First-principles data

Crystal & Symmetry & Functional & Result \\
\hline
monoclinic Mo4Ir5Ge & P2_1/m & r²SCAN & theoretical density 16.02 g cm⁻³; E_compound − E_competing phases 81 meV/atom; cohesive energy 6.46 eV atom⁻¹; D(E_F) 0.53 per eV per atom \\
orthorhombic Li5Fe3Co2RuAs6 & Pmm2 & r²SCAN & average volume per atom 16.2 Å³/atom \\
GeTa2O7 & Cm & r²SCAN+rVV10 & formation energy from the elements -2.67 eV atom⁻¹ \\
orthorhombic AlGe2N3 & Pca2_1 & r²SCAN+rVV10 & magnetic moment 0.00 μB per atom \\